DFT results

At the r2SCAN+rVV10 on r2SCAN geometries level, an additional Na atom in organosilicate glass (SiCOH) containing one CH3 group for every three Si (charge state 0, averaged over cells) (remark: not checked against measurements; the glass is a bond-switching model; charge or spin leaves the guest in some cells) shows an overall barrier to travel 10 Å from the most stable position of 0.46 eV.
According to ωB97M-V//ωB97X-D3(BJ), loss of I⁻ from gaseous PtI₄⁻ to give PtI₃ (remark: not checked against measurements) has a fragmentation energy at 0 K of 2.61 eV.